First-principles data

Q: What does DFT (r2SCAN) give for Ru2GaBi (space group P21)?
A: The lattice constant a is 5.103 Å, the lattice constant b is 5.151 Å, the lattice constant c is 5.109 Å, the density is 11.89 g/cm³, the mean distance to the nearest neighbour is 2.575 Å and the β of the conventional cell is 91.29 °.

Task: estimate the DFT (r2SCAN) result for Hf3Zr2O10 (space group I4/mmm).
Answer: lattice constant a 3.575 Å, lattice constant c 25.29 Å, density 9.019 g/cm³ and mean distance to the nearest neighbour 2.186 Å

Q: What does DFT (PBEsol) give for the tungsten molybdenum nitride WMoN₂ (space group P3̄m1) (+2.4% (0001) biaxial strain)?
A: The lattice constant a is 2.895 Å, the lattice constant c is 5.612 Å, the density is 12.55 g/cm³, the mean distance to the nearest neighbour is 2.179 Å, the shortest distance from W to its first shell of neighbours is 2.177 Å and the longest distance from W to its first shell of neighbours is 2.177 Å.

Q: What does PBE+D3(BJ) give for the silver gold iodide Ag₃AuI₄ (space group P3m1) (-0.5% (0001) biaxial strain)?
A: The lattice constant a is 4.378 Å, the lattice constant c is 14.69 Å, the density is 7.000 g/cm³, the mean distance to the nearest neighbour is 2.864 Å, the shortest distance from Ag to its first shell of neighbours is 2.865 Å and the longest distance from Ag to its first shell of neighbours is 2.957 Å.

Q: What does PBE+U give for CaNi₂SiO₆ (space group Cc)?
A: The lattice constant a is 10.12 Å, the lattice constant b is 8.883 Å, the lattice constant c is 5.314 Å and the β of the conventional cell is 107.6 °.

Q: What does rev-vdW-DF2 give for diamond (C)?
A: The lattice constant a is 3.569 Å, the density is 3.510 g/cm³, the mean distance to the nearest neighbour is 1.545 Å and the shortest distance from C to another atom is 1.545 Å.
Experiment gives it a = 3.567 Å (diamond, 300 K) and a density of 3.52 g/cm³ (diamond, natural).

Q: What does DFT (PBE) give for the Ag-Cu-Au-Sn compound AgCuAu₂Sn₂ (space group Immm) (-2% (010) biaxial strain)?
A: The lattice constant a is 3.947 Å, the lattice constant b is 4.390 Å, the lattice constant c is 13.57 Å, the density is 11.34 g/cm³, the mean distance to the nearest neighbour is 2.737 Å and the shortest distance from Sn to its first shell of neighbours is 2.752 Å.

Task: estimate the DFT (PBEsol) result for the gallium aluminum oxide GaAlO₃ (space group R3c) (+1.5% (0001) biaxial strain).
Answer: lattice constant a 4.964 Å, lattice constant c 13.08 Å, density 5.166 g/cm³, mean distance to the nearest neighbour 1.902 Å, shortest distance from O to its first shell of neighbours 1.895 Å and longest distance from O to its first shell of neighbours 2.109 Å